Relaxed structures from a DFT study of interstitial B at the Si core of the basal 90° Shockley partial in SiC (P63mc)

They can include metastable forms and reference structures, such as a clean host or a free molecule. Learned potentials proposed many of the starting structures, and made any amorphous part.

The defect in the dipole's cell (BC448Si448, net moment 1 μB), relaxed in r2SCAN:
897
Lattice="19.5304 -20.1947 -1.4829 17.7455 20.1947 1.5496 0 0 12.3107" pbc="T T T"
C 7.011 -2.982 -0.083
Si 5.334 -2.255 -0.099
C 19.112 -17.968 -0.012
Si 20.908 -17.345 -0.02
C 20.99 -15.45 0
C 15.702 -15.417 0.009
Si 17.473 -14.797 0.009
Si 22.781 -14.826 0.002
C 17.505 -12.904 0.023
C 22.818 -12.92 0.025
Si 15.742 -12.272 0.025
Si 21.045 -12.285 0.025
Si 26.39 -12.312 0.046
C 10.429 -10.418 0.027
C 15.738 -10.393 0.038
C 21.053 -10.39 0.04
Si 13.963 -9.778 0.037
Si 19.272 -9.759 0.042
Si 24.619 -9.746 0.046
C 8.647 -7.955 0.004
Si 10.419 -7.359 0.038
C 31.811 -5.31 0.041
Si 6.934 -4.855 -0.032
C 33.736 -2.808 0.019
C 28.16 -2.579 0.04
Si 31.967 -2.142 0.018
C 26.399 -10.394 0.05
C 13.939 -7.9 0.052
C 19.248 -7.863 0.056
C 24.614 -7.828 0.056
C 29.972 -7.819 0.055
Si 15.694 -7.258 0.058
Si 21.02 -7.231 0.058
Si 26.397 -7.173 0.059
C 10.41 -5.51 0.061
C 15.64 -5.375 0.079
C 20.964 -5.339 0.071
C 26.379 -5.248 0.066
Si 12.136 -4.82 0.081
Si 17.387 -4.728 0.079
Si 22.732 -4.693 0.072
Si 28.176 -4.563 0.05
C 12.08 -2.934 0.126
C 17.27 -2.835 0.096
C 22.612 -2.8 0.088
Si 15.475 -2.219 0.112
Si 20.782 -2.187 0.089
Si 26.199 -2.08 0.055
C 15.246 -0.333 0.138
C 20.555 -0.304 0.102
Si 18.754 0.322 0.105
Si 10.317 -2.408 0.154
Si 13.421 0.279 0.189
C 9.894 -0.575 0.45
Si 26.843 0.613 0.997
C 8.307 -0.56 1.102
Si 7.889 -2.393 1.442
C 2.934 -0.319 1.426
Si 4.761 0.292 1.373
C 4.941 2.184 1.437
Si 6.78 2.768 1.441
Si 18.258 -17.33 1.532
C 23.661 -15.47 1.537
C 18.338 -15.438 1.544
Si 20.118 -14.81 1.543
Si 7.766 -7.354 1.537
C 7.778 -5.498 1.521
C 4.438 -2.877 1.452
Si 2.715 -2.215 1.46
C 34.891 -0.289 1.533
C 29.691 -0.17 1.529
Si 36.692 0.334 1.528
Si 31.459 0.396 1.539
C 31.611 2.288 1.55
C 26.473 2.38 1.52
Si 28.207 3.036 1.546
C 6.822 4.677 1.496
Si 10.429 10.443 1.545
C 15.8 12.311 1.536
C 21.1 12.28 1.535
Si 17.585 12.931 1.532
Si 22.872 12.884 1.535
Si 12.241 12.98 1.535
C 17.645 14.824 1.515
C 22.908 14.761 1.514
Si 14.099 15.489 1.518
Si 19.436 15.451 1.507
C 19.557 17.348 1.479
Si 17.814 17.996 1.487
Si 14.843 -14.772 1.55
C 14.862 -12.89 1.562
C 20.155 -12.911 1.561
C 25.49 -12.944 1.577
Si 13.095 -12.269 1.564
Si 18.387 -12.28 1.564
Si 23.715 -12.294 1.568
C 13.089 -10.404 1.573
C 18.389 -10.392 1.578
C 23.726 -10.388 1.581
Si 11.313 -9.808 1.569
Si 16.614 -9.763 1.58
Si 21.943 -9.753 1.581
Si 27.291 -9.744 1.592
C 11.3 -7.947 1.577
C 16.586 -7.874 1.595
C 21.928 -7.848 1.594
C 27.295 -7.814 1.596
Si 13.052 -7.298 1.592
Si 18.349 -7.242 1.597
Si 23.707 -7.206 1.597
Si 29.079 -7.166 1.593
C 13.015 -5.425 1.616
C 18.29 -5.355 1.614
C 23.666 -5.304 1.608
C 29.093 -5.228 1.587
Si 9.54 -4.919 1.601
Si 14.748 -4.752 1.622
Si 20.048 -4.715 1.613
Si 30.927 -4.653 1.581
Si 25.445 -4.634 1.61
C 14.645 -2.86 1.649
C 19.926 -2.823 1.627
C 31.004 -2.753 1.567
C 25.355 -2.715 1.63
Si 18.117 -2.202 1.635
Si 23.481 -2.153 1.625
Si 34.675 -2.183 1.552
Si 29.22 -2.027 1.562
C 17.907 -0.317 1.646
C 23.23 -0.279 1.641
Si 21.414 0.336 1.636
C 10.508 2.086 1.646
C 15.933 2.203 1.637
C 21.251 2.227 1.612
Si 12.3 2.77 1.641
Si 17.696 2.837 1.621
Si 22.993 2.867 1.602
Si 33.38 2.89 1.55
C 12.235 4.674 1.599
C 17.612 4.726 1.596
C 22.926 4.752 1.586
C 28.193 4.877 1.563
Si 8.628 5.289 1.56
Si 14.019 5.333 1.595
Si 19.378 5.364 1.589
Si 24.672 5.414 1.579
Si 29.962 5.46 1.562
C 8.637 7.222 1.554
C 13.991 7.241 1.574
C 19.339 7.256 1.572
C 24.647 7.288 1.572
C 29.959 7.326 1.572
Si 12.204 7.867 1.567
Si 17.558 7.879 1.571
Si 22.872 7.887 1.569
Si 28.182 7.919 1.571
C 12.206 9.781 1.552
C 17.55 9.771 1.555
C 22.858 9.76 1.557
Si 15.776 10.408 1.551
Si 21.09 10.393 1.552
Si 26.397 10.376 1.564
C 9.556 -3.089 1.664
Si 12.862 -2.26 1.674
Si 16.096 0.309 1.667
C 12.571 -0.377 1.755
Si 10.701 0.185 1.888
Si 7.492 0.206 2.75
B 27.092 0.055 2.79
C 5.62 -0.361 2.883
Si 6.934 -4.855 3.046
C 7.011 -2.981 2.994
Si 5.333 -2.255 2.979
Si 2.078 0.321 2.975
C 7.686 2.105 2.97
C 2.247 2.213 2.996
Si 4.06 2.826 2.985
Si 5.933 5.334 3.036
Si 22.071 15.42 3.044
C 16.899 17.363 3.031
C 19.114 -17.969 3.068
Si 20.909 -17.345 3.059
C 20.99 -15.45 3.078
C 15.699 -15.42 3.087
Si 17.471 -14.798 3.086
Si 22.781 -14.826 3.08
C 17.504 -12.905 3.1
C 22.818 -12.92 3.102
Si 15.74 -12.274 3.103
Si 21.045 -12.285 3.102
Si 26.39 -12.313 3.123
C 10.429 -10.419 3.104
C 15.737 -10.395 3.115
C 21.053 -10.39 3.117
C 26.4 -10.394 3.127
Si 13.963 -9.778 3.116
Si 19.273 -9.759 3.119
Si 24.62 -9.746 3.123
C 8.647 -7.955 3.082
C 13.939 -7.9 3.129
C 19.249 -7.863 3.133
C 24.615 -7.828 3.133
C 29.973 -7.821 3.133
Si 10.419 -7.359 3.115
Si 15.694 -7.259 3.136
Si 21.02 -7.231 3.136
Si 26.399 -7.174 3.136
C 10.41 -5.51 3.138
C 20.965 -5.339 3.149
C 31.815 -5.315 3.12
C 26.384 -5.247 3.145
Si 28.188 -4.576 3.129
C 33.746 -2.812 3.098
C 28.189 -2.594 3.125
Si 31.982 -2.144 3.099
C 32.282 -0.259 3.076
Si 34.064 0.351 3.079
Si 28.95 0.535 3.089
C 23.887 2.242 3.139
C 34.223 2.243 3.086
C 29.023 2.398 3.093
Si 9.544 2.693 3.137
Si 20.357 2.848 3.149
Si 25.609 2.902 3.115
Si 30.787 2.951 3.091
C 9.528 4.628 3.116
C 14.933 4.711 3.138
C 20.276 4.734 3.129
C 25.566 4.786 3.107
C 30.822 4.822 3.1
Si 11.32 5.299 3.129
Si 16.707 5.354 3.131
Si 22.033 5.374 3.122
Si 27.309 5.459 3.104
C 11.31 7.223 3.108
C 16.67 7.253 3.112
C 21.997 7.26 3.109
C 27.297 7.321 3.108
Si 9.531 7.868 3.094
Si 14.884 7.874 3.109
Si 20.221 7.88 3.108
Si 25.523 7.906 3.107
C 9.537 9.793 3.084
C 14.882 9.774 3.093
C 20.208 9.764 3.094
C 25.511 9.767 3.102
Si 13.105 10.42 3.088
Si 18.439 10.402 3.09
Si 23.739 10.381 3.094
C 13.126 12.332 3.076
C 18.458 12.298 3.074
C 23.739 12.255 3.078
Si 14.92 12.946 3.072
Si 20.235 12.916 3.07
C 14.977 14.842 3.058
C 20.29 14.805 3.05
Si 16.78 15.466 3.051
C 15.64 -5.375 3.156
Si 12.135 -4.82 3.159
Si 17.387 -4.728 3.156
Si 22.734 -4.693 3.15
C 12.08 -2.934 3.204
C 17.269 -2.836 3.172
C 22.616 -2.8 3.162
Si 10.317 -2.408 3.231
Si 15.474 -2.219 3.189
Si 20.786 -2.189 3.164
Si 26.231 -2.126 3.201
C 15.244 -0.334 3.214
C 20.569 -0.306 3.171
Si 18.761 0.322 3.177
Si 24.068 0.357 3.195
C 13.241 2.172 3.191
C 18.603 2.214 3.16
Si 15.014 2.819 3.171
Si 13.42 0.279 3.266
C 9.893 -0.575 3.528
C 25.83 -0.26 3.502
C 8.307 -0.56 4.179
C 4.438 -2.877 4.53
Si 7.889 -2.393 4.52
Si 2.715 -2.215 4.538
C 2.934 -0.319 4.504
Si 4.761 0.292 4.451
C 4.942 2.184 4.514
Si 6.78 2.768 4.519
C 18.013 19.892 4.548
Si 18.255 -17.331 4.61
C 23.661 -15.471 4.614
C 18.336 -15.439 4.622
Si 14.84 -14.774 4.628
Si 20.116 -14.811 4.621
C 14.861 -12.892 4.639
C 20.155 -12.912 4.638
Si 13.094 -12.272 4.641
Si 18.386 -12.282 4.641
Si 23.715 -12.294 4.646
Si 11.313 -9.809 4.646
Si 7.766 -7.354 4.614
C 7.778 -5.498 4.599
C 31.015 -2.762 4.646
Si 34.678 -2.184 4.633
C 34.897 -0.29 4.621
C 29.721 -0.197 4.593
Si 36.695 0.334 4.611
Si 31.473 0.389 4.618
C 31.607 2.281 4.627
Si 33.377 2.887 4.627
Si 28.177 3.018 4.643
C 6.822 4.677 4.573
C 28.185 4.867 4.639
Si 8.628 5.289 4.638
Si 24.675 5.407 4.646
Si 29.954 5.452 4.641
C 8.637 7.222 4.632
C 19.339 7.256 4.648
C 24.648 7.283 4.643
C 29.957 7.321 4.649
Si 12.204 7.867 4.645
Si 17.558 7.879 4.648
Si 22.873 7.885 4.644
Si 28.181 7.918 4.648
C 12.206 9.781 4.629
C 17.551 9.771 4.632
C 22.858 9.759 4.634
Si 10.43 10.442 4.622
Si 15.776 10.408 4.629
Si 21.09 10.392 4.63
Si 26.397 10.376 4.641
C 15.8 12.31 4.614
C 21.1 12.28 4.613
Si 17.585 12.931 4.61
Si 22.871 12.884 4.612
Si 12.243 12.977 4.613
C 17.645 14.824 4.593
C 22.908 14.761 4.591
Si 14.103 15.486 4.596
Si 19.436 15.451 4.585
C 19.557 17.348 4.557
Si 17.815 17.995 4.565
C 25.491 -12.944 4.655
C 13.089 -10.406 4.651
C 18.389 -10.393 4.655
C 23.726 -10.388 4.659
Si 16.614 -9.764 4.657
Si 21.942 -9.755 4.659
Si 27.292 -9.745 4.669
C 11.3 -7.947 4.654
C 16.586 -7.875 4.672
C 21.925 -7.853 4.672
C 27.296 -7.816 4.673
Si 13.051 -7.299 4.67
Si 18.349 -7.243 4.675
Si 23.703 -7.213 4.675
Si 29.08 -7.168 4.672
C 13.015 -5.425 4.694
C 18.29 -5.356 4.691
C 23.659 -5.317 4.686
C 29.096 -5.233 4.668
Si 9.54 -4.919 4.678
Si 14.748 -4.752 4.699
Si 20.048 -4.716 4.69
Si 25.439 -4.66 4.698
Si 30.932 -4.659 4.66
C 9.555 -3.089 4.742
C 14.645 -2.86 4.727
C 19.924 -2.824 4.7
C 25.341 -2.769 4.727
Si 18.116 -2.202 4.709
Si 23.475 -2.161 4.707
Si 29.234 -2.045 4.651
C 17.905 -0.317 4.716
C 23.21 -0.284 4.722
Si 16.095 0.309 4.74
Si 21.41 0.333 4.71
C 10.508 2.086 4.723
C 15.932 2.203 4.712
C 21.252 2.225 4.687
C 26.449 2.36 4.693
Si 12.3 2.77 4.718
Si 17.696 2.837 4.695
Si 22.996 2.864 4.68
C 12.235 4.674 4.676
C 17.612 4.726 4.672
C 22.927 4.749 4.66
Si 14.019 5.333 4.672
Si 19.378 5.363 4.664
C 13.991 7.241 4.651
Si 12.862 -2.26 4.751
C 12.571 -0.377 4.833
Si 10.701 0.185 4.966
Si 26.642 0.517 4.997
Si 7.492 0.206 5.827
C 5.621 -0.361 5.96
Si 28.844 0.546 6.041
C 7.686 2.105 6.047
C 19.112 -17.969 6.145
Si 20.908 -17.345 6.136
Si 6.934 -4.855 6.123
C 7.011 -2.981 6.072
Si 5.334 -2.255 6.057
Si 2.078 0.321 6.055
C 2.247 2.213 6.074
Si 4.06 2.826 6.063
Si 5.933 5.333 6.114
Si 20.235 12.916 6.148
C 14.978 14.841 6.137
C 20.29 14.805 6.128
Si 22.071 15.42 6.122
Si 16.781 15.465 6.13
C 16.901 17.362 6.111
C 20.989 -15.451 6.155
C 15.695 -15.423 6.164
Si 17.468 -14.8 6.163
Si 22.781 -14.827 6.157
C 17.503 -12.907 6.177
C 22.818 -12.921 6.18
Si 15.739 -12.275 6.18
Si 21.044 -12.287 6.18
Si 26.391 -12.313 6.201
C 10.429 -10.418 6.182
C 15.737 -10.396 6.193
C 21.052 -10.392 6.195
C 26.4 -10.395 6.205
Si 13.963 -9.779 6.193
Si 19.272 -9.76 6.197
Si 24.619 -9.749 6.201
C 8.646 -7.955 6.159
C 13.939 -7.901 6.207
C 19.247 -7.864 6.211
C 24.614 -7.833 6.211
C 29.973 -7.821 6.212
Si 10.418 -7.359 6.193
Si 15.693 -7.259 6.213
Si 21.018 -7.233 6.213
Si 26.399 -7.182 6.215
C 10.41 -5.51 6.216
C 15.64 -5.375 6.233
C 20.96 -5.342 6.226
C 26.383 -5.264 6.225
C 31.815 -5.315 6.201
Si 12.136 -4.82 6.236
Si 17.386 -4.728 6.233
Si 22.729 -4.699 6.227
Si 28.178 -4.572 6.206
C 17.269 -2.836 6.249
C 22.604 -2.807 6.237
C 33.744 -2.812 6.177
C 28.169 -2.595 6.193
Si 20.777 -2.189 6.239
Si 31.978 -2.147 6.18
C 20.546 -0.307 6.239
C 32.268 -0.262 6.162
Si 18.75 0.322 6.249
Si 34.055 0.35 6.162
C 18.598 2.215 6.235
C 34.218 2.241 6.164
C 23.863 2.253 6.228
C 29.023 2.401 6.167
Si 9.544 2.693 6.215
Si 15.014 2.819 6.248
Si 20.352 2.85 6.223
Si 30.779 2.947 6.168
Si 25.571 2.96 6.216
C 9.528 4.628 6.194
C 14.933 4.711 6.216
C 20.274 4.736 6.204
C 25.549 4.822 6.195
C 30.82 4.82 6.176
Si 11.32 5.299 6.206
Si 16.707 5.354 6.208
Si 22.032 5.376 6.196
Si 27.304 5.462 6.181
C 11.311 7.223 6.186
C 16.67 7.252 6.189
C 21.997 7.262 6.185
C 27.296 7.322 6.185
Si 9.532 7.868 6.171
Si 14.884 7.874 6.187
Si 20.22 7.881 6.184
Si 25.521 7.904 6.182
C 9.537 9.792 6.161
C 14.882 9.774 6.171
C 20.208 9.765 6.171
C 25.511 9.766 6.179
Si 13.105 10.419 6.167
Si 18.438 10.402 6.168
Si 23.738 10.381 6.171
C 13.126 12.331 6.155
C 18.458 12.298 6.151
C 23.739 12.255 6.156
Si 14.921 12.945 6.151
C 12.08 -2.934 6.282
Si 10.317 -2.408 6.309
Si 15.474 -2.219 6.266
Si 26.209 -2.079 6.269
C 15.244 -0.334 6.29
Si 13.42 0.279 6.343
Si 24.015 0.358 6.287
C 13.241 2.172 6.268
C 25.791 -0.239 6.421
C 9.894 -0.575 6.606
C 8.308 -0.56 7.257
Si 4.762 0.292 7.529
C 4.439 -2.877 7.608
Si 7.889 -2.393 7.597
Si 2.716 -2.215 7.616
C 2.935 -0.319 7.583
C 29.606 -0.182 7.628
C 4.942 2.183 7.592
Si 6.78 2.768 7.597
C 19.557 17.348 7.636
Si 17.815 17.995 7.645
C 18.014 19.891 7.63
Si 18.252 -17.332 7.686
C 23.661 -15.471 7.692
C 18.335 -15.44 7.698
Si 14.838 -14.776 7.705
Si 20.116 -14.812 7.698
C 14.86 -12.893 7.717
C 20.154 -12.913 7.715
C 25.49 -12.944 7.733
Si 13.094 -12.272 7.717
Si 18.386 -12.282 7.718
Si 23.714 -12.295 7.724
C 13.088 -10.406 7.728
C 18.389 -10.394 7.732
C 23.725 -10.39 7.737
Si 11.313 -9.808 7.723
Si 16.614 -9.764 7.734
Si 21.941 -9.756 7.737
Si 27.292 -9.747 7.748
C 11.3 -7.947 7.732
C 16.585 -7.875 7.75
C 21.924 -7.854 7.75
Si 7.766 -7.354 7.692
Si 13.052 -7.298 7.747
Si 29.078 -7.167 7.75
C 7.778 -5.498 7.676
C 29.09 -5.23 7.745
Si 30.923 -4.654 7.737
C 30.996 -2.753 7.721
Si 34.673 -2.184 7.712
Si 29.2 -2.039 7.712
C 34.888 -0.29 7.702
Si 36.691 0.334 7.69
Si 31.404 0.39 7.676
C 31.596 2.278 7.701
Si 33.368 2.883 7.703
Si 28.172 3.015 7.71
C 6.823 4.677 7.651
C 17.612 4.727 7.749
C 22.917 4.759 7.739
C 28.181 4.866 7.715
Si 8.628 5.289 7.715
Si 19.377 5.364 7.741
Si 24.662 5.427 7.729
Si 29.951 5.45 7.716
C 8.638 7.221 7.71
C 13.992 7.241 7.729
C 19.339 7.257 7.726
C 24.643 7.297 7.724
C 29.956 7.319 7.727
Si 12.204 7.867 7.723
Si 17.558 7.879 7.725
Si 22.869 7.89 7.722
Si 28.181 7.918 7.726
C 12.207 9.781 7.707
C 17.55 9.771 7.71
C 22.856 9.763 7.712
Si 10.43 10.441 7.701
Si 15.776 10.408 7.707
Si 21.089 10.394 7.707
Si 26.397 10.376 7.718
C 15.8 12.31 7.692
C 21.099 12.281 7.69
Si 17.585 12.931 7.688
Si 22.871 12.884 7.69
Si 12.243 12.977 7.693
C 17.645 14.824 7.671
C 22.908 14.761 7.669
Si 14.102 15.486 7.675
Si 19.436 15.451 7.663
C 27.296 -7.82 7.752
Si 18.348 -7.243 7.752
Si 23.702 -7.215 7.752
C 13.016 -5.425 7.771
C 18.288 -5.356 7.768
C 23.655 -5.319 7.762
Si 9.54 -4.919 7.756
Si 14.748 -4.752 7.777
Si 20.046 -4.716 7.767
Si 25.434 -4.66 7.765
C 9.556 -3.089 7.82
C 14.646 -2.859 7.805
C 19.921 -2.823 7.778
C 25.324 -2.773 7.78
Si 12.863 -2.26 7.829
Si 18.114 -2.201 7.787
Si 23.459 -2.163 7.778
C 17.9 -0.316 7.794
C 23.138 -0.29 7.786
Si 16.093 0.309 7.818
Si 21.368 0.334 7.78
C 10.508 2.086 7.801
C 15.931 2.203 7.79
C 21.234 2.228 7.766
C 26.432 2.382 7.755
Si 12.301 2.77 7.796
Si 17.693 2.838 7.773
Si 22.975 2.875 7.757
C 12.236 4.674 7.754
Si 14.019 5.333 7.75
C 12.572 -0.377 7.91
Si 26.581 0.524 7.943
Si 10.702 0.185 8.044
Si 7.492 0.206 8.905
C 5.621 -0.361 9.038
C 7.011 -2.982 9.15
Si 5.334 -2.255 9.134
Si 2.078 0.321 9.132
Si 28.755 0.547 9.143
C 7.686 2.105 9.125
Si 4.06 2.826 9.14
C 19.11 -17.969 9.221
Si 20.907 -17.345 9.213
C 20.989 -15.451 9.233
C 15.698 -15.42 9.241
Si 17.47 -14.799 9.24
Si 22.78 -14.827 9.235
C 8.647 -7.955 9.237
Si 6.934 -4.855 9.201
C 32.218 -0.257 9.228
Si 34.03 0.352 9.234
C 2.247 2.213 9.152
C 34.214 2.241 9.238
C 29.012 2.395 9.236
Si 30.771 2.942 9.24
Si 5.933 5.333 9.192
Si 9.532 7.867 9.249
C 9.538 9.791 9.239
C 14.882 9.774 9.249
C 20.207 9.766 9.249
Si 13.105 10.419 9.245
Si 18.438 10.403 9.246
Si 23.737 10.382 9.249
C 13.126 12.331 9.234
C 18.457 12.299 9.229
C 23.738 12.256 9.234
Si 14.92 12.946 9.229
Si 20.234 12.917 9.226
C 14.977 14.842 9.216
C 20.29 14.806 9.206
Si 22.071 15.42 9.2
Si 16.78 15.466 9.208
C 16.898 17.363 9.189
C 17.504 -12.906 9.255
C 22.817 -12.921 9.258
Si 15.741 -12.272 9.257
Si 21.044 -12.287 9.258
Si 26.39 -12.313 9.279
C 10.429 -10.418 9.259
C 15.737 -10.394 9.27
C 21.052 -10.392 9.272
C 26.4 -10.395 9.284
Si 13.963 -9.778 9.27
Si 19.272 -9.76 9.274
Si 24.619 -9.748 9.279
C 13.939 -7.9 9.284
C 19.246 -7.864 9.289
C 24.613 -7.832 9.289
C 29.972 -7.82 9.29
Si 10.419 -7.359 9.27
Si 15.694 -7.258 9.291
Si 21.017 -7.233 9.29
Si 26.398 -7.18 9.291
C 10.41 -5.51 9.293
C 15.64 -5.375 9.312
C 20.959 -5.342 9.304
C 26.379 -5.262 9.297
C 31.81 -5.311 9.277
Si 12.136 -4.819 9.314
Si 17.387 -4.727 9.312
Si 22.727 -4.699 9.304
Si 28.171 -4.567 9.281
C 17.27 -2.835 9.329
C 22.599 -2.807 9.315
C 33.732 -2.807 9.254
C 28.151 -2.585 9.268
Si 15.475 -2.218 9.345
Si 20.773 -2.187 9.318
Si 26.179 -2.088 9.308
Si 31.96 -2.144 9.254
C 20.531 -0.305 9.321
C 25.678 -0.261 9.323
Si 18.741 0.322 9.33
Si 23.943 0.36 9.322
C 13.241 2.172 9.347
C 18.592 2.216 9.314
C 23.851 2.259 9.297
Si 9.544 2.693 9.293
Si 15.014 2.819 9.326
Si 20.344 2.852 9.302
Si 25.561 2.971 9.275
C 9.528 4.628 9.272
C 14.933 4.711 9.294
C 20.271 4.737 9.284
C 25.543 4.831 9.271
C 30.816 4.817 9.253
Si 11.32 5.298 9.284
Si 16.708 5.354 9.286
Si 22.026 5.381 9.276
Si 27.303 5.463 9.257
C 11.311 7.222 9.263
C 16.671 7.252 9.267
C 21.994 7.266 9.264
C 27.295 7.323 9.263
Si 14.884 7.874 9.265
Si 20.219 7.882 9.263
Si 25.52 7.91 9.261
C 25.511 9.77 9.257
C 12.08 -2.934 9.359
Si 10.317 -2.408 9.387
C 15.246 -0.333 9.37
Si 13.421 0.279 9.422
C 9.894 -0.575 9.683
C 8.308 -0.56 10.335
Si 4.762 0.292 10.606
C 4.439 -2.877 10.686
Si 7.889 -2.393 10.675
Si 2.716 -2.215 10.694
C 2.936 -0.319 10.659
C 29.567 -0.166 10.736
Si 26.501 0.51 10.749
C 4.942 2.184 10.67
Si 6.78 2.768 10.674
C 6.822 4.677 10.729
C 17.645 14.824 10.749
C 22.908 14.761 10.747
Si 19.436 15.451 10.741
C 19.557 17.348 10.713
Si 17.814 17.996 10.722
C 18.014 19.891 10.706
Si 18.254 -17.331 10.763
C 23.661 -15.471 10.77
C 18.336 -15.439 10.776
Si 14.849 -14.765 10.782
Si 20.116 -14.811 10.775
C 14.865 -12.885 10.794
C 20.155 -12.912 10.794
C 25.49 -12.944 10.81
Si 13.096 -12.27 10.795
Si 18.387 -12.281 10.796
Si 23.714 -12.294 10.802
C 13.089 -10.404 10.805
C 18.389 -10.393 10.81
C 23.725 -10.389 10.815
Si 11.313 -9.808 10.801
Si 16.614 -9.763 10.812
Si 21.941 -9.756 10.814
Si 27.291 -9.744 10.826
C 11.3 -7.947 10.81
C 16.586 -7.874 10.828
C 21.924 -7.853 10.827
C 27.295 -7.815 10.83
Si 7.766 -7.354 10.77
Si 13.052 -7.298 10.825
Si 18.349 -7.243 10.83
Si 23.702 -7.213 10.829
Si 29.077 -7.164 10.827
C 7.779 -5.497 10.754
C 13.016 -5.425 10.849
C 18.29 -5.355 10.847
C 23.655 -5.317 10.84
C 29.087 -5.225 10.822
Si 9.54 -4.919 10.834
Si 20.048 -4.714 10.847
Si 25.433 -4.656 10.836
Si 30.919 -4.649 10.814
C 25.324 -2.771 10.846
C 30.986 -2.745 10.799
Si 34.67 -2.183 10.786
Si 29.185 -2.033 10.796
C 34.882 -0.289 10.768
Si 36.688 0.334 10.762
Si 31.395 0.4 10.761
C 21.233 2.229 10.843
C 31.6 2.284 10.776
C 26.437 2.372 10.803
Si 22.972 2.878 10.83
Si 33.372 2.885 10.778
Si 28.184 3.014 10.78
C 12.236 4.674 10.832
C 17.612 4.727 10.829
C 22.916 4.761 10.816
C 28.181 4.865 10.793
Si 8.628 5.289 10.793
Si 14.019 5.333 10.828
Si 19.377 5.364 10.822
Si 24.659 5.434 10.805
Si 29.954 5.452 10.794
C 8.637 7.221 10.787
C 13.991 7.241 10.807
C 19.339 7.257 10.805
C 24.642 7.301 10.801
C 29.956 7.321 10.804
Si 12.204 7.867 10.8
Si 17.558 7.88 10.804
Si 22.868 7.892 10.801
Si 28.181 7.92 10.803
C 12.206 9.781 10.785
C 17.55 9.771 10.788
C 22.856 9.764 10.79
Si 10.429 10.442 10.778
Si 15.776 10.408 10.785
Si 21.088 10.395 10.785
Si 26.397 10.376 10.797
C 15.8 12.311 10.77
C 21.099 12.281 10.768
Si 17.585 12.931 10.766
Si 22.871 12.884 10.768
Si 12.241 12.98 10.77
Si 14.098 15.489 10.752
Si 14.748 -4.752 10.855
C 9.556 -3.089 10.897
C 14.646 -2.859 10.883
C 19.924 -2.821 10.86
Si 12.863 -2.26 10.907
Si 18.116 -2.201 10.868
Si 23.458 -2.158 10.852
C 17.904 -0.316 10.879
C 23.131 -0.285 10.86
Si 16.095 0.309 10.9
Si 21.365 0.335 10.859
C 10.508 2.086 10.879
C 15.931 2.203 10.87
Si 12.301 2.77 10.874
Si 17.694 2.838 10.854
C 12.572 -0.377 10.989
Si 10.701 0.185 11.122
Si 7.492 0.206 11.983
C 5.621 -0.361 12.116
C 25.707 -0.262 12.24
Si 2.078 0.321 12.207
C 7.686 2.105 12.203
C 2.247 2.213 12.229
Si 4.06 2.826 12.217
C 32.242 -0.255 12.296
Si 34.043 0.353 12.305
Si 28.904 0.598 12.312
C 34.216 2.243 12.316
C 29.063 2.444 12.312
Si 25.564 2.982 12.332
Si 30.806 2.971 12.318
C 9.528 4.628 12.35
C 25.547 4.835 12.338
C 30.833 4.837 12.332
Si 5.933 5.333 12.269
Si 27.308 5.465 12.335
C 11.311 7.223 12.341
C 16.67 7.253 12.345
C 21.997 7.263 12.343
C 27.298 7.324 12.341
Si 9.531 7.868 12.327
Si 14.884 7.874 12.343
Si 20.22 7.881 12.342
Si 25.521 7.907 12.341
C 9.537 9.792 12.317
C 14.882 9.774 12.326
C 20.208 9.765 12.327
C 25.511 9.768 12.336
Si 13.105 10.42 12.322
Si 18.438 10.403 12.324
Si 23.738 10.382 12.328
C 13.126 12.332 12.31
C 18.458 12.298 12.307
C 23.739 12.255 12.312
Si 14.92 12.947 12.306
Si 20.235 12.916 12.304
C 14.976 14.844 12.292
C 20.29 14.805 12.283
Si 22.071 15.42 12.277
Si 16.779 15.466 12.285
C 16.896 17.364 12.265
Si 23.981 0.37 12.375
C 13.241 2.172 12.425
C 18.598 2.215 12.395
C 23.862 2.262 12.365
Si 9.544 2.693 12.37
Si 15.014 2.819 12.405
Si 20.351 2.85 12.384
C 14.933 4.711 12.372
C 20.274 4.736 12.364
Si 11.32 5.299 12.362
Si 16.707 5.354 12.365
Si 22.031 5.378 12.357
C 18.012 19.892 13.779
